Simulation summary

According to r2SCAN+rVV10, a Sn dopant on an Al site in Ti₂Co₄GaAl in P4/mmm, no. 123 (site fraction 1/4) has a density of states within about 0.4 eV of the Fermi level of 0.351 states/eV per atom, a spin polarisation near the Fermi level of 71.37 %, a net spin moment of the cell of 9.019 μB and a largest spin moment on one atom of 0.976 μB.